We ran DFT (r2SCAN) on a CaLaIrCu(110) slab (Amm2) (8.6 Å thin film) and found that its work function is 3.06 eV.